Computed values

crystal	space group	system	method	remark	⁹¹Zr quadrupole coupling constant CQ [MHz]	net spin within the atom's Voronoi cell [electrons]
monoclinic ZrO2	P21/c	Nb on Zr's site next to interstitial O, charge 0, spin 1/2, about C1 symmetry, nucleus: Zr with 8 O at 2.05 to 2.38 Å, 2.19 Å from the atom with the most spin	r2SCAN on HSE06 geometries	this charge is never the stable one	21.0	-0.014